formula & space group & theory & result \\
\hline
Mg2Zn2SnGeO8 & C2/m & DFT (r2SCAN) & mean distance from Sn to its 6 nearest neighbours 2.062 Å; mean distance from Ge to its 6 nearest neighbours 1.937 Å \\
monoclinic PbMgSnHgTe$_4$ & No. 10 & DFT (r2SCAN) & mean distance from Sn to its 6 nearest neighbours 3.086 Å; mean distance from Mg to its 6 nearest neighbours 3.048 Å \\
monoclinic ordered SnS$_{0.75}$Se$_{0.25}$ & No. 12 & DFT-PBEsol & mean distance from Sn to its 6 nearest neighbours 2.896 Å \\
Sn2Ge3Se6 & C2 & DFT (r2SCAN) & mean distance from Sn to its 6 nearest neighbours 2.848 Å; mean distance from Ge to its 6 nearest neighbours 2.846 Å \\
monoclinic SnGeSSe$_3$ & No. 6 & r2SCAN+D3(BJ) & mean distance from Sn to its 6 nearest neighbours 2.652 Å; mean distance from Ge to its 6 nearest neighbours 2.549 Å \\
orthorhombic calcium tin lead sulfide (CaSn$_2$Pb$_2$S$_5$) & No. 44 & hybrid DFT (HSE06) & mean distance from Sn to its 6 nearest neighbours 2.936 Å \\
HfSn2S4Se2 & Cm & r2SCAN+D3(BJ) & mean distance from Sn to its 6 nearest neighbours 2.606 Å; mean distance from Hf to its 6 nearest neighbours 2.622 Å \\
monoclinic tin oxide (Sn$_2$O$_3$) & No. 14 & DFT (r2SCAN) & mean distance from Sn to its 6 nearest neighbours 2.362 Å \\
monoclinic Sn$_2$Pt$_2$S$_7$Te & No. 8 & DFT (r2SCAN) & mean distance from Sn to its 6 nearest neighbours 2.602 Å \\
Sn2MnTe4 & C2/m & DFT (r2SCAN) & mean distance from Sn to its 6 nearest neighbours 3.112 Å \\
monoclinic SnGe$_4$Se$_6$ & No. 12 & DFT (r2SCAN) & mean distance from Sn to its 6 nearest neighbours 2.768 Å; mean distance from Ge to its 6 nearest neighbours 2.828 Å \\